Simulation summary

Task: estimate the r²SCAN result for LiCuO2 (P2_1/c, no. 14).
Answer: K_0 88 GPa

Q: What does r²SCAN give for Hf10C6As5 (P63/mmc)?
A: The K_0 is 178 GPa.

Task: estimate the r2SCAN+rVV10 result for TaNb3Pt4In3Ga (112) (I222, no. 23) (remark: may be polar).
Answer: surface energy 2.08 J/m^2

Task: estimate the r²SCAN result for Sc6Ti6Ta4C15 (Im-3m, no. 229).
Answer: formation energy per atom -0.85 eV per atom

Q: What does a search for surface states (r2SCAN+rVV10) give for Tl4In3AlS8 (Cc, no. 9)?
A: The computed energy range of the band gap covered by surface states is 0.00 eV, the computed in-gap extent of occupied surface states above the bulk VBM is 0.00 eV and the computed band gap narrowing due to unoccupied surface states is 0.00 eV.

Q: What does r²SCAN give for Ca2Sn3GeP4 (C2/m)?
A: The formation energy per atom is -0.56 eV per atom.

Q: What does r2SCAN+U give for α-Cu2As2O7?
A: The shear elastic modulus is 39 GPa and the Young's modulus E is 99 GPa.

Q: What does r²SCAN give for Ni3InN (Cmcm)?
A: The K_0 is 154 GPa.

Task: estimate the r²SCAN result for VWAs4 (C2/m, no. 12) (remark: the magnetic order is undecided).
Answer: largest local moment 0.70 Bohr magnetons, μ_0M_s 0.09 T, absolute value of the spin polarization at E_F 26 % and E(lowest non-FM order) − E(FM) 2 meV per magnetic atom

Q: What does DD-RSH-CAM with spin-orbit coupling give for Li3Ag14IBr18 (Cm, no. 8)?
A: The computed DD-RSH-CAM direct–fundamental gap difference E_g,dir − E_g is 0.01 eV.

Task: estimate the r²SCAN result for Sc3HfN (P6_3/mmc, no. 194).
Answer: K_0 93 GPa

Q: What does r2SCAN, against HSE06's band edges give for Al on Ge's site in LiGaGe2N4 (I-4)?
A: The acceptor ionisation energy (E_A − E_V) is 1.13 eV and the deepest defect transition level, from the nearer of the VBM and CBM is 1.13 eV.

Task: estimate the HSE06 result for Mg10Ni5Sc4O21 (C2/m).
Answer: computed minimum direct energy gap 5.18 eV, ρ 4.37 g/cm^3 and E_compound − E_competing phases 55 meV per atom

Q: What does r²SCAN give for ThSiSe (P2_1/m, no. 11)?
A: The E_compound − E_competing phases is -20 meV per atom and the density of states at the Fermi level is 0.08 per eV per atom.

Task: estimate the r2SCAN+rVV10 result for MgGaSbTe (R3m, no. 160).
Answer: computed band gap 0.78 eV

In the lab, KTa0.5Nb0.5O3 (alloy) shows a band gap of 3.6 eV.
Q: What does HSE06 give for K2TaNbO6 (P4mm, no. 99)?
A: The computed band gap is 3.20 eV.

Q: What does r²SCAN give for Sc4AlN3 (Pmmn, no. 59)?
A: The formation energy per atom is -1.74 eV per atom.

Q: What does r2SCANh give for Li4Mg2GeSe2 (P-3m1)?
A: The formation energy per atom is -1.05 eV per atom.

Task: estimate the HSEsol result for Mg8PtCd7Sn16P32 (P-4).
Answer: formation energy per atom -0.25 eV per atom

Q: What does r²SCAN give for Nb15MoCo16Ge12Si4 (I-43m)?
A: The formation energy per atom is -0.50 eV per atom.

Q: What does HSE06 give for NaNbN2 (I-42d, no. 122)?
A: The computed band gap is 3.43 eV.

Q: What does r²SCAN give for LuFeCo (Imma)?
A: The net magnetic moment μ is 1.07 μB per atom.

Q: What does r²SCAN give for RbNaY2O4 (P63mc)?
A: The mean atomic volume is 15.6 Å³/atom.

Q: What does r2SCAN+U+rVV10 give for CuS4O13 (P2_1/c, no. 14)?
A: The ρ is 2.83 g/cm^3 and the E_compound − E_competing phases is 8 meV per atom.

Task: estimate the DD-RSH-CAM with spin-orbit coupling result for K2ScSbSe4 (R-3m, no. 166).
Answer: computed DD-RSH-CAM direct–fundamental gap difference E_g,dir − E_g 0.52 eV

Q: What does r²SCAN give for Ga5Al3GeO14 (20-1) (Cm, no. 8)?
A: The surface energy is 1.24 J/m^2.

Task: estimate the HSE06 result for Ca4Sb6O13 (Amm2).
Answer: net magnetic moment μ 0.00 μB per atom

Task: estimate the r²SCAN result for Nd3Au3Sb4 (I-43d, no. 220).
Answer: formation energy per atom -1.01 eV per atom

Q: What does HSE06 with spin-orbit coupling give for YbGaAlSe2S2 (P4, no. 75)?
A: The HSE06+SOC band gap is 1.72 eV, the spin splitting at the top of the valence band with the HSE06 hybrid functional is 20 meV, the linear spin-splitting coefficient at the valence band maximum (HSE06) is 0.07 eV Å, the proportion of Rashba-type spin texture at the VB edge calculated with HSE06 is 0.00 %, the fraction of the valence-band-edge spin texture along a single axis (HSE06) is 100 % and the overall single-axis fraction of the VBM spin texture (HSE06) is 81 %.

Q: What does r2SCAN+rVV10 give for a neutral missing selenium atom in BaSc2Se4 (Pnma, no. 62) (under selenium-rich conditions)?
A: The defect formation energy is 4.04 eV.

In the lab, In0.8Ga0.2As (alloy, F-43m) shows a band gap of 0.51 eV (film, 300 K, direct; epitaxial single crystal on (100) GaAs, n = 1e17-1e18 cm-3, electroreflectance).
Q: What does HSE06 give for ordered In0.8Ga0.2As (R3m, no. 160)?
A: The computed band gap is 0.35 eV.

Task: estimate the r²SCAN result for PdAg (R-3m, no. 166).
Answer: formation energy per atom -0.04 eV per atom